r2SCAN on HSE06 geometries gives Nb on Zr's site next to a vacancy of O in monoclinic ZrO2 [P21/c] (charge 0, spin 1/2, on the O site with 4 Zr at a mean 2.21 Å, about C1 symmetry, nucleus: Zr with 7 O at 2.05 to 2.28 Å, 3.41 Å from the atom with the most spin) (remark: hardly checked against measurements for such a metal; the isotropic part lacks core polarization; in a test radical the isotropic part was over 25% off the all-electron value) an axial hyperfine parameter b of ⁹¹Zr (defined by A∥ = a + 2b) of -0.34 MHz.
HSE06 predicts that the complex formed by Ta on the Hf site and Zr on the Hf site (Ta$_{Hf}$–Zr$_{Hf}$) in o-hafnium oxide [Pca2$_1$] (charge -1, spin 1, about C1 symmetry, nucleus: Zr with 7 O at 2.06 to 2.32 Å, part of the defect, 3.34 Å from the atom with the most spin) (remark: hardly checked against measurements for such a metal; the electron may be partly the host's own; the isotropic part lacks core polarization) has an axial hyperfine parameter b of ⁹¹Zr (defined by A∥ = a + 2b) of -0.62 MHz.
HSE06 predicts that the complex formed by F on the O site and Zr on the Y site (F$_{O}$–Zr$_{Y}$) in bixbyite yttrium oxide (charge -1, spin 1/2, on the Y site with 6 O at a mean 2.28 Å, about C1 symmetry, nucleus: Zr with 5 O at 2.07 to 2.44 Å, part of the defect, 3.94 Å from the atom with the most spin) (remark: hardly checked against measurements for such a metal; the isotropic part lacks core polarization) has an axial hyperfine parameter b of ⁹¹Zr (defined by A∥ = a + 2b) of -0.19 MHz.
r2SCAN on HSE06 geometries gives the complex formed by W on the Hf site and interstitial O (W$_{Hf}$–O$_{i}$) in HfZrO$_4$ (HZO) [Pc] (polar orthorhombic phase, Hf and Zr in alternate (001) planes, charge -2, spin 1, about C1 symmetry, nucleus: Zr with 8 O at 2.06 to 2.87 Å, 3.51 Å from the atom with the most spin) (remark: hardly checked against measurements for such a metal; the isotropic part lacks core polarization; in a test radical the isotropic part was over 25% off the all-electron value) an axial hyperfine parameter b of ⁹¹Zr (defined by A∥ = a + 2b) of -0.26 MHz.
DD-PBE0 on HSE06 geometries gives Be on Al's site next to Zr on Al's site in wurtzite AlN [P63mc] (charge +1, spin 1/2, about C1 symmetry, nucleus: Zr with 5 N at 2.02 to 2.90 Å, part of the defect, 3.79 Å from the atom with the most spin) (remark: the isotropic part lacks core polarization) an axial hyperfine parameter b of ⁹¹Zr (defined by A∥ = a + 2b) of -0.21 MHz.
HSE06 gives the complex formed by Ga on the Al site and Zr on the Al site (Ga$_{Al}$–Zr$_{Al}$) in α-alumina [R-3c] (charge 0, spin 1/2, about C1 symmetry, nucleus: Zr with 6 O at 2.00 to 2.19 Å, part of the defect and with the most spin) (remark: hardly checked against measurements for such a metal; this charge is never the stable one; the orbital term is left out, and may be large; the isotropic part lacks core polarization) an axial hyperfine parameter b of ⁹¹Zr (defined by A∥ = a + 2b) of 27.6 MHz.
r2SCAN on HSE06 geometries gives the complex formed by N on the O site and Zr on the Si site (N$_{O}$–Zr$_{Si}$) in α-quartz silica (charge +2, spin 1/2, about C1 symmetry, nucleus: Zr with 6 O at 1.87 to 2.89 Å and 1 N at 2.17 Å, part of the defect, 2.17 Å from the atom with the most spin) (remark: the isotropic part lacks core polarization; in a test radical the isotropic part was over 25% off the all-electron value) an axial hyperfine parameter b of ⁹¹Zr (defined by A∥ = a + 2b) of -1.91 MHz.
DD-PBE0 on HSE06 geometries gives the complex formed by F on the O site and Zr on the La site (F$_{O}$–Zr$_{La}$) in A-lanthanum oxide (charge -1, spin 1/2, on the O site with 6 La at a mean 2.73 Å, about C1 symmetry, nucleus: Zr with 5 O at 2.05 to 2.20 Å, part of the defect, 4.22 Å from the atom with the most spin) (remark: the cell is far too small for this state; the isotropic part lacks core polarization) an axial hyperfine parameter b of ⁹¹Zr (defined by A∥ = a + 2b) of -1.05 MHz.